Simulation summary

formula, symmetry, case, theory, remark, result
2×1-reconstructed (100) face of germanium with each row consisting of identically oriented OH–Ge–Ge–H dimers, -, "band of the O-H stretch of OH bonded to Ge (3 modes per cell) at the reacting site before the step O-H* + Hf(NEtMe)4 → O-Hf(NEtMe)3* + HNEtMe, A_cell = 1.3 nm²", r2SCAN+rVV10, "not checked against measurements; this method's intensities are noisy on Si and Ge, and weak ones by twofold or more", "integrated IR absorption intensity per cell, polarised along the surface normal 37 km/mol"
"SiH2I(ads) on Si-terminated MoSi2(112), tetragonal phase", -, -, r2SCAN+rVV10//rev-vdW-DF2, the same calculation in rev-vdW-DF2 missed its lab check, "ΔE_f (vs. SiH4(g), HI(g), H2(g)) -1.82 eV"
amorphous InGaZnO4 cooled from the melt at 3 K/ps, -, "O atom (bonded to 2 In and 2 Zn; to 2 In and 1 Zn without the defect; 2.98 Å from the defect) at an O vacancy holding one H (charge -1; as H on metal; the missing O was bonded to 1 In, 1 Ga and 2 Zn; nearest metals Ga at 1.2 Å, Ga at 1.7 Å, Ga at 2.8 Å, Zn at 3.0 Å and In at 3.3 Å)", r²SCAN, "not checked against measurements; a learned potential made the glass; it may ionize in a larger cell; metals trap two of the electrons, and in HSE06 such forms are almost never as stable as charge +1; without the cell's charged background, about 0.2 eV higher per unit of positive charge; with the core hole its sign may differ", "initial-state O 1s core-level binding energy shift relative to the O average in the defect-free film 0.20 eV; O 1s binding energy shift without final-state effects, relative to the same atom in the absence of the defect 0.68 eV"
"dimerized Si(100) (2×1) fully covered by OH/H pairs, one per dimer, with the OH groups in line along one side of the row", -, "C atom (in C4H8O; bonded to 3 H and C) of reacted butanal (inserted into a surface Si-Si bond), coverage = 0.85/nm2", r2SCAN ΔSCF on r2SCAN+rVV10 geometries, other products may be lower, BE(C 1s) relative to E_vac of the surface prior to adsorption (single-line experimental calibration) 289.46 eV
amorphous In-Ga-Zn oxide (In:Ga:Zn = 2:1:1), -, "O atom (neighbours Ga at 1.86 Å (which has 4 O), Ga at 1.97 Å (5 O), In at 2.11 Å (6 O); 2.4 Å from the defect) at an O vacancy (charge 0; the missing O was bonded to 2 Ga and 1 Zn; nearest metals Zn at 1.5 Å, Ga at 1.6 Å, Ga at 2.3 Å, Ga at 2.5 Å and Ga at 3.4 Å), 1 eV broadening, energy scale calibrated to ZnO's measured peak", LAK with a full core hole on r2SCAN geometries, such values missed their lab check; a learned potential made the glass, "O K-edge absorption onset at a cross section of 0.25 Mb 531.61 eV; spectral centroid E_c of the oxygen K-edge absorption in the range 528 to 548 eV 539.02 eV; E_peak (O K-edge XAS, peak 1 of 3) 534.8 eV; O K-edge XAS peak position (peak 2 of 3) 540.3 eV; oxygen K-edge NEXAFS peak position (3rd peak out of 3) 545.5 eV"
gaseous SiH2MeCl, -, name: chloro(methyl)silane, binary-encounter-Bethe (BEB) theory on Hartree-Fock orbitals with an ωB97M-V threshold, not checked against measurements, electron-impact TICS at 12 eV 0.0970 Å²; electron-impact TICS at 15 eV 1.01 Å²; electron-impact TICS at 20 eV 3.40 Å²; electron-impact TICS at 30 eV 6.77 Å²; electron-impact TICS at 50 eV 9.33 Å²; electron-impact TICS at 70 eV 9.74 Å²
amorphous HfO2 with 6.7 OH per nm², -, "reaction triazole → C2H2N3* + H* (by N-H scission; triazole = 1,2,4-triazole), 1.19 nm² cell, gas at 10 Pa", transition-state theory on ωB97M-V//r2SCAN+rVV10, r2SCAN+rVV10 missed its lab check on sticking probabilities; one patch of a glass that a learned potential made; with estimated vibrations, "common logarithm of the forward reaction rate coefficient (per second, from the adsorbed state) at 250 °C 8.8"
amorphous SiO2 with 2.1 OSiMe3 and 2.1 OH per nm², -, "recoil ejection of H from the surface, outermost H atom with 1 H-C bond to the surface, recoil along the outward surface normal, 1.45 nm² cell, 0 K", RPBE on r2SCAN geometries, not checked against measurements; a learned potential made the glass, ΔE for removal of neutral H to infinity (all atoms frozen) 4.76 eV
wurtzite-structure GaN with 16.7% of its cation sites occupied by Y, -, "(0001) thin film under +2% biaxial strain, one quasirandom Ga40Y8N48 supercell", LDA, the same calculation in r2SCAN+rVV10 missed its lab check, "ε∞ (E ⊥ c) 6.27; extraordinary component of the high-frequency dielectric tensor, E ∥ c 6.27"
"shorted BaTiO3 FeCAP (P4mm phase, (001) orientation) with SrO-terminated SrRuO3(001) on both sides", -, "13 cation layers, TiO2-terminated, cubic perovskite SrRuO3 strained to match the film, abrupt interfaces, single domain", LDA on r2SCAN+rVV10 geometries, the same calculation in HSE06 missed its lab check; a band edge may be pinned at the Fermi level, electron Schottky barrier height with polarization pointing away from the interface 0.72 eV; φ_Bn at the interface where P points from the film into the electrode 0.23 eV; φ_Bp at the interface where P points from the electrode into the film 1.03 eV; hole barrier Φ_h at the interface with positive bound polarization charge 1.52 eV
5-atom Ag nucleus on a Ru(0001) substrate, -, unreacted adsorbed state, r2SCAN+rVV10, this method missed its lab check; the program warned about an electronic state, energy of the heaped or upright form less the flat-lying form 0.73 eV
Pt_4 cluster on the clean Ti-terminated TiN(111) surface, -, energetically preferred flat adsorption geometry, PBEsol, includes a change of the slab's own moment; the slab's magnetism may be an artefact, "d_min(Pt-Pt) in the cluster 2.82 Å; shortest interatomic distance to Ti in the surface 2.44 Å; net Bader charge of the cluster -3.87 e; μ_spin(cluster), Hirshfeld 0.0 μB; cluster adhesion energy referenced to the unrelaxed gas-phase cluster in its supported shape (positive means bound) 23.05 eV"
α-BeO, -, "substitutional Mg on the Be site, defects of charge -2 at 1×10²⁰ cm⁻³, no scattering by free electrons or holes, mean over crystal directions", HSE06 (partly with r2SCAN force constants) + T-matrix and Boltzmann transport, the same calculation in r2SCAN missed its lab check on dopants that give free carriers; the defect's scattering is probably a little low, κ_L at 200 K 102 W/(m·K); κ_L at 400 K 85.6 W/(m·K); κ_L at 600 K 70.9 W/(m·K)
clean α-Al2O3(0001), -, "Cl atom (bonded to Al of the surface) of reacted Si2Cl6 (split into Cl5Si2 (on Al and O) and Cl (on Al)), coverage = 0.73/nm2", HSE06 ΔSCF on r2SCAN+rVV10 geometries, "its lab check passed, but had no case like this; other products may be lower", BE(Cl 2p3/2) relative to E_vac of the surface prior to adsorption (single-line experimental calibration) 203.59 eV
PH3* dissociation to PH2* + H* on the RhAl(110) surface exposing both Al and Rh, -, -, rev-vdW-DF2, not checked against measurements, reaction energy with each species adsorbed separately -0.61 eV
gaseous bis(1-dimethylamino-2-propoxo)nickel (Ni(dmap)2), -, "O atom (bonded to C and Ni; one of 2 alike), single molecule in vacuum", RPBE ΔSCF on r2SCAN+rVV10 geometries, "its lab check passed, but lacked some of these elements", "O 1s binding energy (referenced to the vacuum level, calibrated to one measured line) 535.07 eV; O 1s chemical shift referenced to the oxygen atom bonded to 2 H in the free H2O molecule -4.83 eV"
gaseous AuF3, -, name: gold trifluoride, ωB97M-V//ωB97X-D3(BJ), -, proportion of Au 5d character in the extra electron's orbital in the optimised anion structure 41 %; proportion of F 2p character in the extra electron's orbital in the optimised anion structure 41 %; proportion of Au 6s character in the extra electron's orbital in the optimised anion structure 13 %; excess-electron orbital RMS radius (optimised anion) 1.6 Å
CH adlayer on the Co/Si-terminated CoSi2(110) surface, -, lateral cell area: 1.21 nm², rev-vdW-DF2, not checked against measurements, "ΔE_f per adsorbate at 0.8 nm^-2 vs. CH4(g) and H2(g), mean 1.05 eV; ΔE_f per adsorbate at 2.5 nm^-2 vs. CH4(g) and H2(g), mean 1.24 eV; ΔE_f per adsorbate at 4.9 nm^-2 vs. CH4(g) and H2(g), mean 1.29 eV"
rocksalt MgO with 1 Mg replaced by Be in a supercell of 16 formula units, -, "(111) film coherently strained to VN, space group Cm", PBEsol, not checked against measurements, "min. optical phonon freq. at Γ (32 atoms/cell, no NAC) 206 1/cm; highest optical phonon frequency at q = 0 (32-atom cell, no non-analytical correction) 693 1/cm"
Si-N bond breaking by HF(aq) in SiCN modeled as a Si(CH3)(NH2)2-NHSiH3 cluster, -, "3 additional explicit water molecules, 1 M etchant, associative mechanism", LC-ωPBE-D3(BJ)/SMD//B3LYP-D4, this method missed its lab check, "Gibbs energy of the seventh transition state relative to the separated reactants (Si-N breaks, 25 °C) -0.3 kJ/mol; free energy of the product complex with respect to the isolated reactants at 25 °C -63.9 kJ/mol"
proton dissociation step [Mn(C3H4N2)(H2O)5]^2+ <=> [Mn(C3H4N2)(OH)(H2O)4]^+ + H^+ in water, -, "ligand, in any protonation state: pyrazole", LC-ωPBE-D3(BJ)/SMD//B3LYP-D4 with no outer waters and a literature proton hydration energy, the same calculation in ωB97M-V/SMD missed its lab check; the method's mean absolute error on like measurements is 4.1 log units, acid dissociation constant (pKa) at 25 °C 11.9
RhSi, P213, "free-standing 1.15 nm diameter [100] nanowire, 38 atoms per repeat, as Rh19Si19", r²SCAN, -, "broken-bond fraction of the ideal bulk-truncated structure (bulk bonds ≤ 2.98 Å) 22 %; undercoordinated atom fraction (as cut, before relaxation) 63 %"
hydroxylated m-ZrO2(-111) slab carrying 4.5 bridging OH per nm², -, "reaction [C6H5N]H* + MoO2Cl2 → [C6H5N]MoO2Cl* + HCl at a full inhibitor layer of aniline (bound by aniline + OH* → C6H6N* + H2O; 2.3 per nm²), less one molecule per cell,, supercell area 1.33 nm², p_gas = 10 Pa", transition-state theory on r2SCAN+rVV10, not checked against measurements; an upper limit; with estimated vibrations, "log10 of net reaction events per site per second at 250 °C, disregarding competing reactions 4.2; log10 of net reaction events per site per second at 400 °C, disregarding competing reactions 4.2; log10 of net reaction events per site per second at 550 °C, disregarding competing reactions 4.1"
scission of the Si-N bond of Si(NH2)2F-NHSiH3 (a Si3N4 model cluster) by OH⁻ in aqueous solution, -, "plus 2 explicit H2O, etchant conc. 1 M, proceeding associatively on a path other than the lowest found", ωB97M-V/C-PCM//B3LYP-D4, this method missed its lab check; ωB97M-V's Si-N barriers are far below those from measured etch rates, Gibbs free energy barrier at 25 °C (largest rise from the reactants or any preceding minimum) 45.4 kJ/mol
"H atom transfer from adsorbed MoH2 to the Si-terminated Mo3Si(110) surface, leaving MoH*", -, -, rev-vdW-DF2, this method missed its lab check, activation energy from the adsorbed reactant 0.16 eV
dissociative electron attachment to gas-phase AsCl yielding Cl⁻ and As, -, -, r2SCAN-D4//ωB97X-D3(BJ), not checked against measurements, thermochemical reaction threshold ΔE(0 K) -0.28 eV
1L-MoS2, -, "one impact of a neutral 15 eV Ar atom, incident along the normal, on a line that passes 1.44 Å from S at the top and 1.89 Å from S at the top, slab at 0 K, at the moment of the greatest force on the projectile", r²SCAN, "not checked against measurements; one trajectory, not a mean", potential energy relative to the slab at rest and the projectile at infinity 7.67 eV
reaction star-C4* → CCC* + C* on Si-terminated C54-TiSi2(111), -, star-C4: three bare carbon atoms around a fourth, r2SCAN+rVV10//rev-vdW-DF2, the same calculation in rev-vdW-DF2 missed its lab check; the surface itself rearranges, activation energy from the adsorbed reactant 1.14 eV
bond scission in SiBr4* yielding SiBr3* + Br* on Si-terminated TiSi(210) (axes chosen so that b < c < a), -, -, rev-vdW-DF2, not checked against measurements, reaction energy with each species adsorbed separately -2.02 eV
monoclinic (P21/c) HfO2 with Si on 6.25% of the cation sites and uncompensated vacancies on 1.56% of the O sites, -, "stress-free, one quasi-random Hf30Si2O63 cell", r2SCAN+rVV10, -, "Z*(Si), mean 3.56 e; Z*(Hf), mean 5.12 e; Z*(O), mean -2.55 e"
the reactant complex of the gas-phase reaction WCl5 + SiH3NHSiH3 → W(N(SiH3)2)Cl4 + HCl, -, doublet; second reactant: a molecular model of an imide bridge; surface modeled: silicon nitride, PW6B95-D3(BJ)//ωB97X-D3(BJ), not checked against measurements; strong spin-orbit coupling is left out, "H(298 K) − ΣH(free reactants, 298 K) -78.8 kJ/mol"
Nb(110) with 0.8 F per nm² on its terrace, -, "etch step *Nb + *F → NbF(g) (the Nb is an adatom, and takes F from the terrace), 1.23 nm² cell", rev-vdW-DF2//r2SCAN+rVV10, not checked against measurements; its electronic state is in doubt; the open-shell product is less sure, ΔE_r for forming the separated products 5.47 eV; product desorption energy 5.03 eV